Computed values

gas-phase ligand exchange Hf(N(CH3)2)3Cp + Si2H6 → HfH(N(CH3)2)2Cp + CH3N(CH3)SiH2SiH3
functional: ωB97X-D3(BJ)
entropy of activation at 298 K with respect to the free reactants (singlet channel, 1 bar standard state): -203.0 J/(mol K)
zero-point energy of the singlet transition state relative to the separated reactants: 12.9 kJ mol⁻¹

Au on Si's site with added H near the interface of Si4O5N2 on Si(001), 3.4 Å into the Si from interface 1
functional: DFT (r2SCAN)
remark: one site in one model; not checked against measurements
dissociation energy to release a free H atom with the Fermi level at the CBM of Si (positive if bound): 2.25 eV

carbon-doped oxide (SiCOH) with one CH3 for every three Si (amorphous Si30C10O55H30 model), reaction Si-O + H2S → Si-SH + H-O of one molecule with one Si-O bond, single typical site: bond length 1.62 Å, Si under attack with 4 O neighbors, departing O with 2 Si neighbors and a bond angle of 136°
functional: PBE0-D3(BJ) on r2SCAN+rVV10 geometries
remark: the glass is a bond-switching model; the highest of 2 saddles
calculated Γ-point band gap of the cell at the transition state: 6.59 eV

hydroxylated (101) face of α-cristobalite SiO2 with 4.9 OH nm⁻² present as single silanols, band of the O-H stretch of weakly hydrogen-bonded OH bonded to Si (one mode per cell) at the reacting site after the step O-H* + Si(nPr)(OMe)3 → O-Si(OMe)3* + C3H8, cell area 1.6 nm²
functional: DFT (PBEsol)
remark: the product may have lower forms
average length of the stretching bonds: 0.981 Å

adsorbate-free Ir(111), surface Ir atom (bonded to H and 9 Ir; level with the adsorbate-free surface's top heavy atom; one of 2 alike) beside reacted SiH2(NHtBu)2 (split into C8H20N2Si (on Ir) and 2 × H (on Ir)), surface coverage 0.63 nm⁻²
functional: RPBE ΔSCF on r2SCAN+rVV10 geometries
remark: its lab check passed, but had no case like this; other products may be lower
BE(Ir 4f7/2) relative to the Fermi edge with single-line experimental calibration: 60.35 eV
Ir 4f7/2 chemical shift referenced to the substrate's own Ir 4f7/2 line: -0.46 eV

gas-phase dissociation WCl5(NHtBu) → WCl4(NHtBu) + Cl
functional: r2SCAN-D4//ωB97X-D3(BJ)
remark: not checked against measurements
bond dissociation energy (BDE) at 0 K: 2.26 eV

intact Ga–O bond near the interface of amorphous SiO2 on a β-Ga2O3(-201) substrate, 0.0 Å into the β-Ga2O3 from interface 1, total charge 0, reaction: Ga-O + HCl → Ga-Cl + H-O
functional: HSE06 + transition-state theory with a kT/h prefactor
remark: one path at one site in one model; the bonds that change differ from those named; not checked against measurements
base-10 logarithm of the zero-point-corrected forward rate in s⁻¹ at 125 °C: -3.6
base-10 logarithm of the zero-point-corrected forward rate in s⁻¹ at 400 °C: 3.4
base-10 logarithm of the reverse rate constant (s⁻¹) including zero-point energy at 125 °C: -5.4
base-10 logarithm of the reverse rate constant (s⁻¹) including zero-point energy at 400 °C: 2.3

amorphous oxide of In and Ga in the atomic ratio 2:1, O atom (neighbours In at 2.06 Å (which has 6 O), In at 2.09 Å (5 O), In at 2.12 Å (6 O), In at 2.36 Å (6 O)), sample 4, generated by quenching, no defect introduced
functional: DFT (r2SCAN)
remark: not checked against measurements; a learned potential made the glass
initial-state oxygen 1s core-electron binding energy minus its mean value in the film without defects: -0.09 eV

gas-phase abstraction Sc(N(CH3)2)3 + OH → Sc(CH3NCH2)(N(CH3)2)2 + H2O
functional: transition-state theory with Eckart tunneling on PW6B95-D3(BJ)//ωB97X-D3(BJ)
remark: not checked against measurements; in ωB97M-V at 300 °C it's limited by collisions, so only an upper bound; overstated, as the saddle lies below the reactants; the pair may be trapped as a complex
base-10 logarithm of the limiting high-pressure rate constant k_∞ in cm³ molecule⁻¹ s⁻¹ at 100 °C: -9.3
base-10 logarithm of the limiting high-pressure rate constant k_∞ in cm³ molecule⁻¹ s⁻¹ at 200 °C: -9.2
base-10 logarithm of the limiting high-pressure rate constant k_∞ in cm³ molecule⁻¹ s⁻¹ at 300 °C: -9.2
base-10 logarithm of the limiting high-pressure rate constant k_∞ in cm³ molecule⁻¹ s⁻¹ at 400 °C: -9.1

GaN, Ga_{i}-P_{N}, lowest formation energy configuration for each q
functional: DFT (r2SCAN)
remark: not checked against measurements
algebraically smallest eigenvalue of P_ij, the elastic dipole tensor, in the +3 charge state with E_F at the valence-band edge (positive if the crystal expands): 30.4 eV
middle principal elastic dipole moment at charge +3, Fermi level at VBM (sign convention: positive expands the crystal): 38.5 eV
highest elastic dipole principal value for the defect with charge +3, Fermi level at the top of the valence band (expansion positive): 39.7 eV

Mo (Im-3m, no. 229), (100) cleavage through a layer of substitutional Hf on Mo sites, 2.52 Hf atoms/nm² (1 per 4 primitive surface cells), charge-neutral supercell, cleaved between atomic layers 1.58 Å apart
functional: RPBE on rescaled r2SCAN geometries
remark: not checked against measurements; may be of another magnetic state
relaxed W_sep (total for the two surfaces): 5.69 J m⁻²

amorphous In-Ga oxide (In:Ga = 1:5), O atom (neighbours Ga at 1.86 Å (which has 4 O), Ga at 1.91 Å (5 O), In at 2.14 Å (6 O); 3.73 Å from the defect) at an O vacancy (charge +2; the missing O was bonded to 1 In and 2 Ga; nearest metals Ga at 2.5 Å, In at 2.7 Å, In at 3.4 Å, Ga at 3.6 Å and Ga at 3.7 Å)
functional: HSE06 ΔSCF on r2SCAN geometries
remark: not checked against measurements; a learned potential made the glass; includes a lasting rearrangement of the glass; without the cell's charged background, about 0.2 eV higher per unit of positive charge
XPS chemical shift ΔE_b of the O 1s level relative to its mean in the defect-free film: -0.44 eV

2H-WS2 (P6_3/mmc, no. 194), Va_{W}-Nb_{W}, 2H polytype, at the measured lattice, charge -1, atom: W with 6 S at 2.39 to 2.40 Å, 3.2 Å from the defect
functional: HSE06 ΔSCF on r2SCAN geometries
remark: such values missed their lab check, which had only other elements
W 4f core-level shift relative to the perfect crystal: -0.46 eV

β-Si3N4 (0001) with surface densities of 6.0 nm⁻² for OH and 6.0 nm⁻² for NH, F atom (bonded to Mo; accepting 2 H bonds from N) of intact adsorbed MoF6, surface coverage 0.67 nm⁻²
functional: HSE06 ΔSCF on r2SCAN+rVV10 geometries
remark: its lab check passed, but had no case like this; the surface is metastable, as it has a lower form; a bond of the surface opens; less sure, as electrons probably drifted into a level that the hole pulls down
F 1s core-level binding energy (CLBE, from the surface's pre-adsorption vacuum level, aligned to one measured peak): 689.67 eV

gas-phase ligand exchange between YCl3 and AlH(CH3)2 to form YHCl2 and Al(CH3)2Cl
functional: PBE0-D3(BJ)//ωB97X-D3(BJ)
remark: not checked against measurements
enthalpy of reaction at 298 K: 59.8 kJ mol⁻¹

tetragonal (P42/nmc) Hf0.5Zr0.5O2 with C on 1.56% of the anion sites and compensating vacancies on 1.56% of the O sites, stress-free, one quasi-random Hf16Zr16CO62 cell
functional: HSE06 on r2SCAN+rVV10 geometries
remark: the same calculation in r2SCAN+rVV10 missed its lab check
energy difference from the polar Pca2_1 phase, E − E(Pca2_1): 27.9 meV per formula unit